First-principles data

[sX-LDA] Li2SnF6 (P-31m): mean atomic volume = 9.7 Å³ per atom
[DFT (PBEsol)] InNPb (P4/nmm): density of electronic states g(E) within roughly 0.2 eV on either side of the Fermi level = 0.351 states/eV per atom
[DFT (PBEsol)] AlGaIn2S2Se4 (P1) (remark: doubtful): total (electronic + ionic) dielectric constant = 11.5
[PET-OMat-S (machine-learned potential)] Cr2O6Sr3 (I4/mmm): mean atomic volume = 14.2 Å³ per atom
[SevenNet-l3i5 (machine-learned potential)] ScAlIn (F-43m) (remark: without LO-TO splitting): highest phonon wavenumber at q = 0 (without LO–TO splitting) = 299 cm-1
[DFT (PBEsol)] Sc2Se4Ti (Cmmm): density of electronic states g(E) within roughly 0.2 eV on either side of the Fermi level = 0.616 states/eV per atom, spin polarization near EF = 34.53 %, shear modulus (VRH average) = 43.40 GPa, aggregate Young's modulus Y (VRH) = 107.4 GPa, largest local spin magnetic moment μ_spin = 0.570 Bohr magnetons, Poisson's ratio νH in the Hill approximation = 0.238
[PET-OMat-S (machine-learned potential)] CuRu2Y3 (P4/mmm): shear modulus (VRH average) = 35.61 GPa, aggregate Young's modulus Y (VRH) = 94.46 GPa, elastic stiffness c11 = 164.5 GPa, elastic stiffness c12 = 60.30 GPa, elastic stiffness c13 = 59.84 GPa, elastic stiffness c33 = 131.7 GPa
[HISS+SOC] CuAsSe (P-3m1): density of electronic states g(E) within roughly 0.2 eV on either side of the Fermi level = 0.212 states/eV per atom